First-principles data

r²SCAN run on elemental rhodium (Fm3̄m), under a constant hydrostatic pressure of 4 GPa, in shear on (111) along [11-2], other stresses relaxed, stress and strain counted from the hydrostatic state finished: smallest rhodium–rhodium separation at maximum stress between atoms that were neighbours at zero strain = 2.63 Å, maximum Rh-Rh distance at maximum stress among pairs that are neighbors at zero strain = 2.87 Å